DFT results

| Crystal | Space group | Case | Theory | Remark | Result |
|---|---|---|---|---|---|
| MgAg₂SiTeSe₃ | Cc | - | PET-OMAD-S (machine-learned potential) | - | V/N 26.3 Å³/atom |
| LiCa₂AgCl₆ | R3 | at 1.5 GPa | PET-OMat-S (machine-learned potential) | - | V/N 24.1 Å³/atom |
| PbBiTe₃ | P3̄1m | - | r2SCAN+D3(BJ) | - | ρ_calc 7.244 g/cm3; mean NN distance 2.938 angstrom; lattice constant a 7.612 angstrom; c-axis length 7.300 angstrom; mean Pb-site bond distance (CN = 4) 2.877 angstrom |
| Fe₅Ge | P4/mmm | - | LDA | doubtful: it includes the strain energy of another functional's geometry | formation energy per atom 0.05 eV per atom |
| Zn₅SeTe₄ | I4̄ | on the lattice of Zn5STe4 | r2SCAN | - | onset energy of strong light absorption (abs. coeff. 10/μm) 2.989 eV; power reflection coefficient at 589 nm 27.26 %; refractive index at 589 nm 3.176; extinction coefficient k at 589 nm 0.163; refractive index at 193 nm 1.993; extinction coefficient k at 193 nm 2.388 |
| Sc₃Ti₅N₈ | R3̄m | -1% uniaxial strain along [1-100] | PBEsol | - | N(E) within ~0.4 eV of EF 0.342 states/eV per atom; elastic strain energy 1.479 meV atom⁻¹; uniaxial tensile stress (negative in compression) -4.556 GPa |
| W4IrPtNi2Al8 | Fmm2 | - | MACE-MPA-0 (machine-learned potential) | doubtful: it relaxed to a cell whose proportions differ from the given one's by over 8% | V/N 14.1 Å³/atom |
| Pt₇Ni | Fm3̄m | spins alternating (001) planes | r2SCAN | doubtful: it includes the strain energy of another functional's geometry | energy with respect to the ferromagnetically initialized state 74.38 meV per Ni atom |
| MgAu₈ | I4/mmm | on the lattice of MgPt8 | r2SCAN | - | N(E) within ~0.2 eV of EF 0.282 states/eV per atom |
| C₈H₇AsO₂ | P2₁ | - | r2SCAN | doubtful: it includes the strain energy of another functional's geometry | formation energy per atom -0.14 eV per atom |
| AgCuHgGeTe₄ | C2 | C2 order | PET-OMat-S (machine-learned potential) | - | maximum phonon frequency at Γ (simulation cell) 196.8 cm⁻¹; energy relative to the I4̄ ordering 53.26 meV atom⁻¹ |
| Pt | Fm3̄m | -1.2% uniaxial strain along [001] | LDA | - | N(E) within ~0.2 eV of EF 1.839 states/eV per atom; mean carrier speed at the Fermi energy 4.199 10⁵ m/s |